First-principles data

crystal, space group, system, method, remark, surface energy [J m-2]
Tl2RaGeTe4, I-42m, (100) surface, DFT (r2SCAN), -, 0.2
FeRu, P-6m2, (10-11) surface, DFT (r2SCAN), -, 2.6
Mn₂Cr₂Mo, "I4/mmm, no. 139", (001)-oriented surface, r²SCAN+rVV10, -, 2.8
CaBaSi, "P-62m, no. 189", (10-12)-oriented surface, DFT (r2SCAN), -, 0.7
Co₁₆Zn₇MgS₃₂, "P-43m, no. 215", "(111)-oriented surface, spin-paired calculation", DFT (r2SCAN), may be polar, 1.2
BeMn₃Nb₂, "R-3m, no. 166", "(20-25)-oriented surface, spin-paired calculation", DFT (PBEsol), -, 3.4
ZnPt₂Sc, "Fm-3m, no. 225", (331)-oriented surface, DFT (r2SCAN), -, 1.4
Cr₅Si₃, "I4/mcm, no. 140", (211)-oriented surface, DFT (r2SCAN), -, 1.9
MnTi₃Zr₃Sb₂, "P-62m, no. 189", (11-20)-oriented surface, DFT (r2SCAN), -, 1.5
NiCoVMg₃, "F-43m, no. 216", (331)-oriented surface, DFT (r2SCAN), -, 1.6
Ru2P, Fm-3m, (311) surface, DFT (r2SCAN), -, 1.9
GaMn₃Y₂, "R-3m, no. 166", (10-11)-oriented surface, DFT (r2SCAN), -, 1.5
ReTeS, F-43m, (111) surface, r²SCAN+rVV10, may be polar, 1.1
monoclinic thallium gallium diselenide, "C2/c, no. 15", (001)-oriented surface, r²SCAN+rVV10, -, 0.2
NiCo₂B₂, "Cmmm, no. 65", (131)-oriented surface, DFT (r2SCAN), -, 2.4
In₂MgCu₂S₅, "Cm, no. 8", (312)-oriented surface, DFT (r2SCAN), -, 0.6